Task: estimate the HSE06+D3(BJ) result for InGaAt6 (C2) (remark: without LO-TO splitting).
Answer: highest optical phonon frequency at Γ 166 cm^-1

Task: estimate the HSE06 result for Sr2N2Cl (C2/c).
Answer: formation energy -1.16 eV/atom

Q: What does PET-MAD-S 1.6 (machine-learned potential) give for Zn2HgSe2Te (Cm) (strained +2.25% in shear between [100] and [010]) (remark: without LO-TO splitting)?
A: The highest optical phonon frequency at Γ is 211 cm^-1.

Q: What does PBEsol+DMFT give for LuRu2GeSi (Fmm2)?
A: The maximum PM-phase persistent d-shell moment is 0.087 μB, the max. instantaneous d moment is 1.431 μB and the quasi-particle mass in units of the bare band mass is 1.087.

Task: estimate the PBEsol result for BaIn2PbCl6 (R3).
Answer: bulk modulus 14 GPa

Task: estimate the HSE06 result for Zr2Cd3 (P4/nmm) (remark: without LO-TO splitting).
Answer: highest optical phonon frequency at Γ 205 cm^-1

Q: What does r²SCAN give for Zr2VTiSi4 (Pm)?
A: The formation energy is -0.72 eV/atom.

Task: estimate the PET-OMat-S (machine-learned potential) result for HfCo3 (Pm-3m).
Answer: bulk modulus 166 GPa

Q: What does LDA give for Cd2HgZn3S6 (P3m1) (+2% biaxial strain in the (10-10) plane, other dimensions held)?
A: The calculated band gap is 0.43 eV.

Task: estimate the HISS result for Cu2SnSb (R3m) (cell parameters taken from Au2SnSb).
Answer: calculated band gap 0.00 eV

Task: estimate the r2SCAN+D3(BJ) result for AgBrCl (P2_1/m) ([010] axis strained uniaxially by +1%).
Answer: lowest q = 0 optical phonon frequency ν_opt (minus sign if imaginary) 29.57 cm^-1

Q: What does HISS give for NbFe4Au (F-43m)?
A: The magnetic moment per atom is 1.66 Bohr magnetons per atom.

Q: What does r²SCAN give for M'-LuTaO4 (P2/c)?
A: The bulk modulus is 148 GPa.

Task: estimate the rVV10 result for LuScCF2 (C2/m).
Answer: formation energy -2.50 eV/atom

Task: estimate the r²SCAN result for CSi7 (R3m).
Answer: density of electronic states g(E) within roughly 0.2 eV on either side of the Fermi level 0.039 states/eV per atom

Q: What does HSE06 give for Ba3Ti2O7 (Fmm2) ([010] axis strained uniaxially by -2.25%)?
A: The calculated direct band gap is 4.185 eV.

Task: estimate the LDA result for Ni2CuAl (P4/mmm).
Answer: density of electronic states g(E) within roughly 0.2 eV on either side of the Fermi level 0.247 states/eV per atom and ⟨vF⟩ 4.696 10⁵ m/s

Q: What does LAK give for MgTiRhGa (F-43m)?
A: The formation energy is -0.57 eV/atom.

Task: estimate the HSE06 result for Ti2GeSi2 (Immm) (on the lattice of Ti2PtSi2).
Answer: density of electronic states g(E) within roughly 0.2 eV on either side of the Fermi level 0.542 states/eV per atom

Q: What does PBEsol give for SrAl2SiSn (P3m1)?
A: The ρλ perpendicular to the c-axis is 31.90 10⁻¹⁶ Ω m², the ρ0λ along c is 107.3 10⁻¹⁶ Ω m², the polycrystalline Poisson's ratio ν (Hill average) is 0.328, the vL (polycrystal) is 4.528 km s⁻¹, the vt (polycrystal) is 2.293 km s⁻¹ and the Debye temperature from elastic constants is 262.9 K.

Q: What does DD-RSH-CAM give for Al2GeSe (I-42d) (under biaxial strain of +1% in the (001) plane)?
A: The calculated band gap is 1.93 eV.

Q: What does r²SCAN give for AlRhPdZn (F-43m)?
A: The V/N is 13.6 A^3/atom.

Task: estimate the PBEsol result for RuAl (P4/mmm).
Answer: density of electronic states g(E) within roughly 0.4 eV on either side of the Fermi level 0.763 states/eV per atom

Task: estimate the HSE06 result for Sc2NbZn (P4/mmm).
Answer: calculated band gap 0.00 eV